DFT results

According to ωB97M-V/SMD//B3LYP-D4 with no outer waters, the aqueous species Co(P₂O₇)(H₂O)₄²⁻ (octahedral, quartet, ligand bound by 2 phosphoryl O; ligand, in any protonation state: pyrophosphate) has a Wiberg bond order from Co to the ligand's phosphoryl O of 0.20, a lowest Wiberg bond order from Co to water of 0.14 and a highest Wiberg bond order from Co to water of 0.16.
At the ωB97M-V/SMD//B3LYP-D4 with no outer waters level, the [Co(HPO₄)(H₂O)₅]⁺ cation in water (octahedral, singlet, ligand bound by 1 phosphoryl O, protonated at phosphoryl O; ligand, in any protonation state: phosphate) shows a Wiberg bond order from Co to the ligand's phosphoryl O of 0.49, a lowest Wiberg bond order from Co to water of 0.29 and a highest Wiberg bond order from Co to water of 0.39.